At the HSE06 level, an Ag_Hf center in monoclinic hafnium dioxide (P2₁/c) (ground-state configuration in each charge state) (remark: the supercell may bias an open shell's anisotropy; not checked against measurements) shows a transition level above the valence band top at a hydrostatic volume change of -1.5% (-1/-2) of 2.174 eV, a transition level above the valence band top at a hydrostatic volume change of +1.5% (-1/-2) of 2.032 eV, a transition level above the valence band top at -2% biaxial strain in the (001) plane (-1/-2) of 2.283 eV, a transition level above the valence band top at +2% biaxial strain in the (001) plane (-1/-2) of 1.918 eV, a transition level above the valence band top at -1% strain under uniaxial stress along [100] (-1/-2) of 2.163 eV and a transition level above the valence band top at +1% strain under uniaxial stress along [100] (-1/-2) of 2.024 eV.

At the HSE06 level, an Oᵢ center in ordered Hf₀.₅Zr₀.₅O₂ (Pc) (ordered phase of the alloy, minimum-energy defect configuration at each q) (remark: not checked against measurements) shows a transition level above the valence band top at a hydrostatic volume change of -1.5% (0/-2) of 2.337 eV, a transition level above the valence band top at a hydrostatic volume change of +1.5% (0/-2) of 2.330 eV, a transition level above the valence band top at -2% biaxial strain in the (001) plane (0/-2) of 2.260 eV, a transition level above the valence band top at +2% biaxial strain in the (001) plane (0/-2) of 2.333 eV, a transition level above the valence band top at -1% strain under uniaxial stress along [100] (0/-2) of 2.302 eV and a transition level above the valence band top at +1% strain under uniaxial stress along [100] (0/-2) of 2.355 eV.

At the HSE06 level, Si on Al's site next to a vacancy of N in wurtzite AlN (P63mc) (in its lowest form at each charge) (remark: not checked against measurements) shows a transition level above the valence band top at a hydrostatic volume change of -1.5% (0/-1) of 4.788 eV, a transition level above the valence band top at a hydrostatic volume change of +1.5% (0/-1) of 4.738 eV, a transition level above the valence band top at -2% biaxial strain in the (001) plane (0/-1) of 5.128 eV, a transition level above the valence band top at +2% biaxial strain in the (001) plane (0/-1) of 4.382 eV, a transition level above the valence band top at -1% strain under uniaxial stress along [100] in the most favourable orientation (0/-1) of 4.808 eV and a transition level above the valence band top at +1% strain under uniaxial stress along [100] in the most favourable orientation (0/-1) of 4.651 eV.

According to HSE06, an Ag_Si center in 4H-carborundum (ground-state configuration in each charge state) (remark: the spin is unsure; not checked against measurements) has a transition level above the valence band top at a hydrostatic volume change of -1.5% (0/-1) of 1.485 eV, a transition level above the valence band top at a hydrostatic volume change of +1.5% (0/-1) of 1.466 eV, a transition level above the valence band top at -2% biaxial strain in the (001) plane (0/-1) of 1.268 eV, a transition level above the valence band top at +2% biaxial strain in the (001) plane (0/-1) of 1.494 eV, a transition level above the valence band top at -1% strain under uniaxial stress along [100] in the most favourable orientation (0/-1) of 1.383 eV and a transition level above the valence band top at +1% strain under uniaxial stress along [100] in the most favourable orientation (0/-1) of 1.462 eV.

According to HSE06, a Zn_Sn center in rutile stannic oxide (P4₂/mnm) (ground-state configuration in each charge state) (remark: the supercell may bias an open shell's anisotropy; not checked against measurements) has a transition level above the valence band top at a hydrostatic volume change of -1.5% (-1/-2) of 1.229 eV, a transition level above the valence band top at a hydrostatic volume change of +1.5% (-1/-2) of 1.232 eV, a transition level above the valence band top at -2% biaxial strain in the (001) plane (-1/-2) of 1.223 eV, a transition level above the valence band top at +2% biaxial strain in the (001) plane (-1/-2) of 1.244 eV, a transition level above the valence band top at -1% strain under uniaxial stress along [100] (-1/-2) of 1.231 eV and a transition level above the valence band top at +1% strain under uniaxial stress along [100] (-1/-2) of 1.236 eV.

At the HSE06 level, interstitial Cu in zinc-blende SiGe (F-43m) (an ordered alloy, in its lowest form at each charge) (remark: not checked against measurements) shows a transition level above the valence band top at a hydrostatic volume change of -1.5% (+1/0) of 0.911 eV, a transition level above the valence band top at a hydrostatic volume change of +1.5% (+1/0) of 0.917 eV, a transition level above the valence band top at -2% biaxial strain in the (001) plane (+1/0) of 0.779 eV, a transition level above the valence band top at +2% biaxial strain in the (001) plane (+1/0) of 0.712 eV, a transition level above the valence band top at -1% strain under uniaxial stress along [110] (+1/0) of 0.838 eV and a transition level above the valence band top at +1% strain under uniaxial stress along [110] (+1/0) of 0.869 eV.

At the HSE06 level, a Ti_Ga center in monoclinic gallia (ground-state configuration in each charge state) (remark: the supercell may bias an open shell's anisotropy; not checked against measurements) shows a transition level above the valence band top at a hydrostatic volume change of -1.5% (+1/0) of 3.548 eV, a transition level above the valence band top at a hydrostatic volume change of +1.5% (+1/0) of 3.466 eV, a transition level above the valence band top at -2% biaxial strain in the (001) plane (+1/0) of 3.616 eV, a transition level above the valence band top at +2% biaxial strain in the (001) plane (+1/0) of 3.292 eV, a transition level above the valence band top at -1% strain under uniaxial stress along [100] (+1/0) of 3.516 eV and a transition level above the valence band top at +1% strain under uniaxial stress along [100] (+1/0) of 3.495 eV.

At the HSE06 level, the Hᵢ–Hᵢ pair in hexagonal lanthanum(III) oxide (ground-state configuration in each charge state) (remark: not checked against measurements) shows a transition level above the valence band top at a hydrostatic volume change of -1.5% (+2/0) of 3.075 eV, a transition level above the valence band top at a hydrostatic volume change of +1.5% (+2/0) of 3.246 eV, a transition level above the valence band top at -2% biaxial strain in the (001) plane (+2/0) of 3.089 eV, a transition level above the valence band top at +2% biaxial strain in the (001) plane (+2/0) of 3.138 eV, a transition level above the valence band top at -1% strain under uniaxial stress along [100] in the most favourable orientation (+2/0) of 3.127 eV and a transition level above the valence band top at +1% strain under uniaxial stress along [100] in the most favourable orientation (+2/0) of 3.146 eV.

According to HSE06, a Co_Ga center in 3C-gallium(III) phosphide (ground-state configuration in each charge state) (remark: not checked against measurements) has a transition level above the valence band top at a hydrostatic volume change of -1.5% (0/-1) of 0.117 eV, a transition level above the valence band top at a hydrostatic volume change of +1.5% (0/-1) of 0.105 eV, a transition level above the valence band top at -2% biaxial strain in the (001) plane in the most favourable orientation (0/-1) of 0.116 eV, a transition level above the valence band top at +2% biaxial strain in the (001) plane in the most favourable orientation (0/-1) of 0.065 eV, a transition level above the valence band top at -1% strain under uniaxial stress along [110] in the most favourable orientation (0/-1) of 0.104 eV and a transition level above the valence band top at +1% strain under uniaxial stress along [110] in the most favourable orientation (0/-1) of 0.097 eV.

According to HSE06, W on C's site in C (Fd-3m) (in its lowest form at each charge) has a transition level above the valence band top at a hydrostatic volume change of -1.5% (0/-1) of 4.285 eV, a transition level above the valence band top at a hydrostatic volume change of +1.5% (0/-1) of 4.263 eV, a transition level above the valence band top at -2% biaxial strain in the (001) plane in the most favourable orientation (0/-1) of 4.022 eV, a transition level above the valence band top at +2% biaxial strain in the (001) plane in the most favourable orientation (0/-1) of 3.893 eV, a transition level above the valence band top at -1% strain under uniaxial stress along [110] in the most favourable orientation (0/-1) of 4.196 eV and a transition level above the valence band top at +1% strain under uniaxial stress along [110] in the most favourable orientation (0/-1) of 4.185 eV.

According to HSE06, N on O's site next to a vacancy of In in bixbyite In2O3 (Ia-3) (in its lowest form at each charge) (remark: its two charges lie on unlike sites or axes; not checked against measurements) has a transition level above the valence band top at a hydrostatic volume change of -1.5% (+4/+2) of 0.922 eV, a transition level above the valence band top at a hydrostatic volume change of +1.5% (+4/+2) of 1.061 eV, a transition level above the valence band top at -2% biaxial strain in the (001) plane in the most favourable orientation (+4/+2) of 0.917 eV, a transition level above the valence band top at +2% biaxial strain in the (001) plane in the most favourable orientation (+4/+2) of 1.085 eV, a transition level above the valence band top at -1% strain under uniaxial stress along [110] in the most favourable orientation (+4/+2) of 0.989 eV and a transition level above the valence band top at +1% strain under uniaxial stress along [110] in the most favourable orientation (+4/+2) of 1.024 eV.

At the HSE06 level, the Na_Zn–v_O pair in wurtzite zinc(II) oxide (P6₃mc) (ground-state configuration in each charge state) (remark: not checked against measurements) shows a transition level above the valence band top at a hydrostatic volume change of -1.5% (+1/-1) of 2.147 eV, a transition level above the valence band top at a hydrostatic volume change of +1.5% (+1/-1) of 2.372 eV, a transition level above the valence band top at -2% biaxial strain in the (001) plane (+1/-1) of 2.088 eV, a transition level above the valence band top at +2% biaxial strain in the (001) plane (+1/-1) of 2.455 eV, a transition level above the valence band top at -1% strain under uniaxial stress along [100] in the most favourable orientation (+1/-1) of 2.211 eV and a transition level above the valence band top at +1% strain under uniaxial stress along [100] in the most favourable orientation (+1/-1) of 2.271 eV.

At the HSE06 level, the O_N–v_N pair in β-trisilicon tetranitride (ground-state configuration in each charge state) (remark: the supercell may bias an open shell's anisotropy; its two charges lie on unlike sites or axes; not checked against measurements) shows a transition level above the valence band top at a hydrostatic volume change of -1.5% (0/-1) of 4.171 eV, a transition level above the valence band top at a hydrostatic volume change of +1.5% (0/-1) of 4.131 eV, a transition level above the valence band top at -2% biaxial strain in the (001) plane (0/-1) of 3.744 eV, a transition level above the valence band top at +2% biaxial strain in the (001) plane (0/-1) of 4.618 eV, a transition level above the valence band top at -1% strain under uniaxial stress along [100] in the most favourable orientation (0/-1) of 4.182 eV and a transition level above the valence band top at +1% strain under uniaxial stress along [100] in the most favourable orientation (0/-1) of 4.318 eV.

At the HSE06 level, a Mn_Mg center in rocksalt magnesia (ground-state configuration in each charge state) (remark: the supercell may bias an open shell's anisotropy; not checked against measurements) shows a transition level above the valence band top at a hydrostatic volume change of -1.5% (+2/+1) of 1.651 eV, a transition level above the valence band top at a hydrostatic volume change of +1.5% (+2/+1) of 1.645 eV, a transition level above the valence band top at -2% biaxial strain in the (001) plane in the most favourable orientation (+2/+1) of 1.493 eV, a transition level above the valence band top at +2% biaxial strain in the (001) plane in the most favourable orientation (+2/+1) of 1.567 eV, a transition level above the valence band top at -1% strain under uniaxial stress along [110] in the most favourable orientation (+2/+1) of 1.588 eV and a transition level above the valence band top at +1% strain under uniaxial stress along [110] in the most favourable orientation (+2/+1) of 1.587 eV.

At the HSE06 level, a vacancy of Hf next to interstitial H in HfSiO4 (I41/amd) (in its lowest form at each charge) (remark: not checked against measurements) shows a transition level above the valence band top at a hydrostatic volume change of -1.5% (-1/-3) of 1.961 eV, a transition level above the valence band top at a hydrostatic volume change of +1.5% (-1/-3) of 1.856 eV, a transition level above the valence band top at -2% biaxial strain in the (001) plane (-1/-3) of 1.999 eV, a transition level above the valence band top at +2% biaxial strain in the (001) plane (-1/-3) of 1.844 eV, a transition level above the valence band top at -1% strain under uniaxial stress along [100] in the most favourable orientation (-1/-3) of 1.950 eV and a transition level above the valence band top at +1% strain under uniaxial stress along [100] in the most favourable orientation (-1/-3) of 1.912 eV.

At the HSE06 level, the Zn_Si–Cuᵢ pair in diamond cubic elemental silicon (Fd-3m) (ground-state configuration in each charge state) (remark: the spin is unsure) shows a transition level above the valence band top at a hydrostatic volume change of -1.5% (+1/0) of 0.060 eV, a transition level above the valence band top at a hydrostatic volume change of +1.5% (+1/0) of 0.074 eV and a transition level above the valence band top at +1% strain under uniaxial stress along [110] in the most favourable orientation (+1/0) of 0.039 eV.

According to HSE06, a W_Ge center in argutite (germanium oxide) (ground-state configuration in each charge state) (remark: the supercell may bias an open shell's anisotropy; not checked against measurements) has a transition level above the valence band top at a hydrostatic volume change of -1.5% (+2/+1) of 1.477 eV, a transition level above the valence band top at a hydrostatic volume change of +1.5% (+2/+1) of 1.540 eV, a transition level above the valence band top at -2% biaxial strain in the (001) plane (+2/+1) of 1.363 eV, a transition level above the valence band top at +2% biaxial strain in the (001) plane (+2/+1) of 1.706 eV, a transition level above the valence band top at -1% strain under uniaxial stress along [100] (+2/+1) of 1.492 eV and a transition level above the valence band top at +1% strain under uniaxial stress along [100] (+2/+1) of 1.539 eV.

At the HSE06 level, the W_In–v_Zn pair in indium gallium zinc oxide (P2/m) (cations ordered, energetically most favourable configuration at each charge) (remark: the supercell may bias an open shell's anisotropy; not checked against measurements) shows a transition level above the valence band top at a hydrostatic volume change of -1.5% (+2/+1) of 0.354 eV, a transition level above the valence band top at a hydrostatic volume change of +1.5% (+2/+1) of 0.479 eV, a transition level above the valence band top at -2% biaxial strain in the (001) plane (+2/+1) of 0.619 eV, a transition level above the valence band top at +2% biaxial strain in the (001) plane (+2/+1) of 0.216 eV, a transition level above the valence band top at -1% strain under uniaxial stress along [100] (+2/+1) of 0.435 eV and a transition level above the valence band top at +1% strain under uniaxial stress along [100] (+2/+1) of 0.402 eV.

According to HSE06, a Cr_B center in c-boron nitride (ground-state configuration in each charge state) (remark: not checked against measurements) has a transition level above the valence band top at a hydrostatic volume change of -1.5% (+1/0) of 2.844 eV, a transition level above the valence band top at a hydrostatic volume change of +1.5% (+1/0) of 2.762 eV, a transition level above the valence band top at -2% biaxial strain in the (001) plane in the most favourable orientation (+1/0) of 2.691 eV, a transition level above the valence band top at +2% biaxial strain in the (001) plane in the most favourable orientation (+1/0) of 2.433 eV, a transition level above the valence band top at -1% strain under uniaxial stress along [110] in the most favourable orientation (+1/0) of 2.732 eV and a transition level above the valence band top at +1% strain under uniaxial stress along [110] in the most favourable orientation (+1/0) of 2.646 eV.

At the HSE06 level, a B_As center in zincblende gallium(III) arsenide (F-43m) (ground-state configuration in each charge state) shows a transition level above the valence band top at a hydrostatic volume change of -1.5% (0/-2) of 0.104 eV, a transition level above the valence band top at a hydrostatic volume change of +1.5% (0/-2) of 0.098 eV, a transition level above the valence band top at -2% biaxial strain in the (001) plane in the most favourable orientation (0/-2) of 0.094 eV, a transition level above the valence band top at +2% biaxial strain in the (001) plane in the most favourable orientation (0/-2) of 0.035 eV and a transition level above the valence band top at +1% strain under uniaxial stress along [110] in the most favourable orientation (0/-2) of 0.085 eV.

According to HSE06, a Fe_Al center in corundum (aluminium oxide) (ground-state configuration in each charge state) (remark: the supercell may bias an open shell's anisotropy; not checked against measurements) has a transition level above the valence band top at a hydrostatic volume change of -1.5% (+1/0) of 1.250 eV, a transition level above the valence band top at a hydrostatic volume change of +1.5% (+1/0) of 1.071 eV, a transition level above the valence band top at -2% biaxial strain in the (001) plane (+1/0) of 1.324 eV, a transition level above the valence band top at +2% biaxial strain in the (001) plane (+1/0) of 0.802 eV, a transition level above the valence band top at -1% strain under uniaxial stress along [100] in the most favourable orientation (+1/0) of 1.198 eV and a transition level above the valence band top at +1% strain under uniaxial stress along [100] in the most favourable orientation (+1/0) of 1.102 eV.

According to HSE06, the F_O–v_Si pair in sinoite (disilicon dinitride oxide) (ground-state configuration in each charge state) (remark: the supercell may bias an open shell's anisotropy; not checked against measurements) has a transition level above the valence band top at a hydrostatic volume change of -1.5% (-1/-2) of 2.812 eV, a transition level above the valence band top at a hydrostatic volume change of +1.5% (-1/-2) of 2.717 eV, a transition level above the valence band top at -2% biaxial strain in the (001) plane (-1/-2) of 3.007 eV, a transition level above the valence band top at +2% biaxial strain in the (001) plane (-1/-2) of 2.595 eV, a transition level above the valence band top at -1% strain under uniaxial stress along [100] (-1/-2) of 2.779 eV and a transition level above the valence band top at +1% strain under uniaxial stress along [100] (-1/-2) of 2.742 eV.

According to HSE06, a Ti_Ga center in CuAu-I ordered In₀.₅Ga₀.₅As (ordered phase of the alloy, minimum-energy defect configuration at each q) (remark: not checked against measurements) has a transition level above the valence band top at a hydrostatic volume change of -1.5% (+1/0) of 0.204 eV, a transition level above the valence band top at a hydrostatic volume change of +1.5% (+1/0) of 0.195 eV, a transition level above the valence band top at -2% biaxial strain in the (001) plane (+1/0) of 0.169 eV, a transition level above the valence band top at +2% biaxial strain in the (001) plane (+1/0) of 0.192 eV, a transition level above the valence band top at -1% strain under uniaxial stress along [100] of the tetragonal cell (+1/0) of 0.154 eV and a transition level above the valence band top at +1% strain under uniaxial stress along [100] of the tetragonal cell (+1/0) of 0.171 eV.

According to HSE06, a La_Zr center in zircon-type ZrSiO₄ (ground-state configuration in each charge state) (remark: the supercell may bias an open shell's anisotropy; not checked against measurements) has a transition level above the valence band top at a hydrostatic volume change of -1.5% (0/-1) of 0.459 eV, a transition level above the valence band top at a hydrostatic volume change of +1.5% (0/-1) of 0.481 eV, a transition level above the valence band top at -2% biaxial strain in the (001) plane (0/-1) of 0.538 eV, a transition level above the valence band top at +2% biaxial strain in the (001) plane (0/-1) of 0.401 eV, a transition level above the valence band top at -1% strain under uniaxial stress along [100] in the most favourable orientation (0/-1) of 0.500 eV and a transition level above the valence band top at +1% strain under uniaxial stress along [100] in the most favourable orientation (0/-1) of 0.469 eV.